Computed values

crystal & symmetry & case & method & remark & result \\
\hline
amorphous SiO2 with 4.1 OH per nm² & - & tetrakis(dimethylamido)titanium adsorbed on a full inhibitor layer of acetic acid (bound by AcOH + OH* → C2H3O2* + H2O; 3.4 per nm²), less one molecule per cell,, 1.45 nm² cell & transition-state theory on HSE06-D3(BJ)//r²SCAN+rVV10 & not checked against measurements; one patch of a glass that a learned potential made; the slab has a lower form; with estimated vibrations & Arrhenius activation energy E$_a$,des for desorption of the intact molecule, T = 250 °C 0.75 eV; log10 of the first-order rate constant for molecular desorption in s⁻¹ at 150 °C 9.9; log10 of the first-order rate constant for molecular desorption in s⁻¹ at 250 °C 11.7; log10 of the first-order rate constant for molecular desorption in s⁻¹ at 350 °C 12.8 \\
the reaction cyclo[C(CHCH3)CHCHCHCH]* → cyclo[C(CHCH2)CHCHCHCH]* + H* on Ru/Si-terminated CsCl-type RuSi(110) & - & - & harmonic transition-state theory on r²SCAN+rVV10//rev-vdW-DF2 & the same calculation in rev-vdW-DF2 missed its lab check on barriers & 200 °C forward rate constant, log10(k/s⁻¹) 4.8; 300 °C forward rate constant, log10(k/s⁻¹) 6.2; 400 °C forward rate constant, log10(k/s⁻¹) 7.1; common logarithm of the rate constant of the back reaction in s⁻¹ per site, at 300 °C and unit coverages 6.8; log10 of the reactive sticking coefficient at 300 °C 0.0 \\
2H-tungsten disulfide & P6$_3$/mmc & titanium interstitial & HSE06 hybrid DFT & a lower state may be missing; a further charge may be stable; this method missed its lab check & max. stable charge state q 2 e; lower end of the stable charge-state range 0.00 e \\
a-InGaZnO$_4$ (cooling rate 3 K/ps) & - & O atom (bonded to 3 In and 1 Ga at 1.92 to 2.28 Å), sample 8, generated by quenching, no defect introduced & HSE06 on r²SCAN geometries & such values missed their lab check; a learned potential made the glass & ¹⁷O quadrupole coupling C_Q (eQV_zz/h) -1.68 MHz \\